Computed values

| crystal | space group | functional | result |
|---|---|---|---|
| orthorhombic SnCu3 | No. 63 | DFT-r2SCAN | imaginary dielectric function ε2 (interband only) at 3 eV 14; imaginary dielectric function ε2 (interband only) at 5 eV 7.0 |
| hexagonal GaPdAc | No. 187 | DFT-r2SCAN | visible transmittance T_vis at a film thickness of 10 nm 46 %; hyperbolic window width 0.00 eV; absorptive part ε2 of the interband dielectric function averaged from 800 to 2500 nm 39 |
| hexagonal NbTiB4 | No. 191 | DFT-r2SCAN | unscreened free-electron (Drude) plasma energy 6.78 eV; minimum Drude plasma frequency over polarization directions 6.70 eV; ħω of the lowest plasmon 23.32 eV; −Re(ε)/Im(ε) at a wavelength of 633 nm 0.35; solar-weighted absorptance of an optically thick sample 37 %; visible transmittance T_vis at a film thickness of 10 nm 30 % |
| monoclinic Ga3ZnMg | No. 11 | DFT-r2SCAN | reflectivity at 450 nm 82 %; reflectivity at 550 nm 82 %; reflectivity at 633 nm 82 %; reflectivity at 650 nm 82 % |
| orthorhombic CuGd2CsS4 | No. 63 | r²SCAN+rVV10 | critical temperature for antiferromagnetic order 9.8 K; T_MFA 15 K; ΘCW -19 K; spin wave (SW) bandwidth WSW 1.2 meV; speed of the fastest magnons 0.59 km s⁻¹; lowest spin-wave speed c_min 0.39 km s⁻¹ |
| triclinic CdFe3C4O12 | No. 1 | r²SCAN+U shifted to the HSE06 gap | long-wavelength limit of the optical refractive index n∞ 1.79; ε∞ 3.20; RI at 589 nm 1.82; long-wavelength Δn 0.217; birefringence (λ = 589 nm) 0.233; Abbe number Vd 37 |
| Ni4Al3Si | R3 | DFT-r2SCAN | ρλ product along the least favorable axis 17.7 ×10⁻¹⁶ Ω m² |
| AlV4C3 MAX phase | - | DFT-r2SCAN | reflectivity at 450 nm 52 %; reflectivity at 550 nm 53 %; reflectivity at 633 nm 54 %; reflectivity at 650 nm 56 % |